PdSeO4 [C2/c] by r2SCAN+U => 4-phonon to total scattering rate ratio τ_4ph⁻¹/τ_tot⁻¹ for heat-carrying modes (phonon BTE, r2SCAN+U, 300 K) 30.6 %
Ti2VO4 [C2/m], temperature: 300 by r2SCAN+U => 4-phonon to total scattering rate ratio τ_4ph⁻¹/τ_tot⁻¹ for heat-carrying modes (phonon BTE, r2SCAN+U, 300 K) 3.3 %, thermal-conductivity-weighted median phonon mean free path Λ_50 at 300 K (Boltzmann transport, r2SCAN with Hubbard U) 42.6 nm